DFT-r2SCAN predicts that the Zr4ZnN3 (0001) surface (space group P63/mmc) has a surface energy σ of 1.69 J/m².
r2SCAN+rVV10 gives the ScLuSb2 (01-11) surface (space group P-3m1) a surface energy σ of 1.23 J/m².